Simulation summary

Formula & Case & Method & Remark & Result \\
\hline
aqueous-phase reaction between CH$_{3}$C(O)OOH and Si(SiH$_{3}$)$_{2}$(OSiH$_{3}$)$_{2}$ forming CH$_{3}$COOH and Si(SiH$_{3}$)(OSiH$_{3}$)$_{3}$ & undissociated molecules at 1 mol/L in pure water, no explicit solvent & ωB97M-V/C-PCM//B3LYP-D4 & checked against only a few measurements & ΔG$_{rxn}$ at 25 °C -552.4 kJ mol⁻¹ \\
aqueous reaction HF + H15FSi10 (SMILES F[Si]12[SiH2][SiH]3[SiH2][SiH]([SiH2][SiH]([SiH2]3)[SiH2]1)[SiH2]2) → H16F2Si10 (SMILES F[Si]1(F)[SiH2][SiH]2[SiH2][SiH]([SiH3])[SiH2][SiH]([SiH2]2)[SiH2]1) & undissociated molecules at 1 mol/L in pure water, no explicit solvent & LC-ωPBE-D3(BJ)/SMD//B3LYP-D4 & checked against only a few measurements; the continuum hydrates HF too weakly & ΔG$_{rxn}$ at 25 °C -69.6 kJ mol⁻¹ \\
reaction of Si(OH)3(NHSi(OH)3) with HF in water to yield Si(OH)3(NH2) and SiF(OH)3 & undissociated species, c = 1 mol/L, pure H2O as implicit solvent only & LC-ωPBE-D3(BJ)/SMD//B3LYP-D4 & checked against only a few measurements; the continuum hydrates HF too weakly & ΔG$_{rxn}$ at 25 °C -70.8 kJ mol⁻¹ \\
aqueous reaction HF + H10N6Si4 (SMILES N1[SiH]2N[SiH]3N[SiH]1N[SiH](N2)N3) → H11FN6Si4 (SMILES N[SiH]1N[SiH]2N[SiH](F)N[SiH](N1)N2) & undissociated molecules at 1 mol/L in pure water, no explicit solvent & LC-ωPBE-D3(BJ)/SMD//B3LYP-D4 & checked against only a few measurements; the continuum hydrates HF too weakly & ΔG$_{rxn}$ at 25 °C -132.2 kJ mol⁻¹ \\
NH$_{3}$ + Zn(OH)(OZn(OH)(H$_{2}$O)$_{2}$)(H$_{2}$O)$_{2}$ = Zn(OH)(NH$_{2}$)(H$_{2}$O)$_{2}$ + Zn(OH)$_{2}$(H$_{2}$O)$_{2}$ (aqueous, left to right) & undissociated molecules at 1 mol/L in pure water, no explicit solvent & ωB97M-V/SMD//B3LYP-D4 & checked against only a few measurements & ΔG$_{rxn}$ at 25 °C 22.0 kJ mol⁻¹; electronic energy of reaction 51.1 kJ mol⁻¹ \\
aqueous reaction H2O2 + H16O2Si10 (SMILES O[Si]1(O)[SiH]2[SiH2][SiH]3[SiH2][SiH]([SiH2]2)[SiH2][SiH]1[SiH2]3) → H2O + H16O3Si10 (SMILES O[Si]1(O)O[SiH]2[SiH2][SiH]3[SiH2][SiH]([SiH2]2)[SiH2][SiH]1[SiH2]3) & undissociated molecules at 1 mol/L in pure water, no explicit solvent & r²SCAN-D4/SMD//B3LYP-D4 & checked against only a few measurements & ΔG$_{rxn}$ at 25 °C -507.7 kJ mol⁻¹ \\
the aqueous reaction HOCl + Si(OH)2(GeH3)2 → HCl + Si(OH)2(GeH3)(OGeH3) & undissociated molecules at 1 mol/L in pure water, no explicit solvent & r²SCAN-D4/SMD//B3LYP-D4 & checked against only a few measurements & ΔG$_{rxn}$ at 25 °C -380.2 kJ mol⁻¹ \\
aqueous-phase reaction between H$_{2}$O$_{2}$ and SiH(OH)$_{2}$(GeH$_{3}$) forming H$_{2}$O and SiH(OH)$_{2}$(OGeH$_{3}$) & undissociated molecules at 1 mol/L in pure water, no explicit solvent & PBE0-D3(BJ)/SMD//B3LYP-D4 & checked against only a few measurements & ΔG$_{rxn}$ at 25 °C -453.6 kJ mol⁻¹ \\
NH$_{2}$OH + Al(OH)$_{2}$(NHAl(OH)$_{2}$(H$_{2}$O))(H$_{2}$O) = Al(OH)$_{2}$(ONH$_{2}$)(H$_{2}$O) + Al(OH)$_{2}$(NH$_{2}$)(H$_{2}$O) (aqueous, left to right) & undissociated molecules at 1 mol/L in pure water, no explicit solvent & LC-ωPBE-D3(BJ)/SMD//B3LYP-D4 & checked against only a few measurements & ΔG$_{rxn}$ at 25 °C -57.4 kJ mol⁻¹ \\
aqueous reaction H2O + Si(OH)3(C(SiH3)3) → Si(OH)4 + SiH3(CH(SiH3)2) & undissociated molecules at 1 mol/L in pure water, no explicit solvent & LC-ωPBE-D3(BJ)/SMD//B3LYP-D4 & checked against only a few measurements & ΔG$_{rxn}$ at 25 °C -76.3 kJ mol⁻¹ \\
formation of Si(OH)$_{2}$(NH$_{2}$)$_{2}$ and SiH$_{3}$(NHSiH$_{3}$) from Si(OH)(NH$_{2}$)$_{2}$(N(SiH$_{3}$)$_{2}$) and H$_{2}$O in aqueous solution & undissociated molecules at 1 mol/L in pure water, no explicit solvent & DLPNO-CCSD(T)/CBS//B3LYP-D4 plus ωB97M-V/SMD solvation & checked against only a few measurements & ΔG$_{rxn}$ at 25 °C -39.2 kJ mol⁻¹ \\
aqueous-phase reaction between Si(OH)$_{3}$(OCH$_{3}$) and H$_{2}$O forming CH$_{3}$OH and Si(OH)$_{4}$ & undissociated molecules at 1 mol/L in pure water, no explicit solvent & PBE0-D3(BJ)/SMD//B3LYP-D4 & checked against only a few measurements & ΔG$_{rxn}$ at 25 °C -10.3 kJ mol⁻¹ \\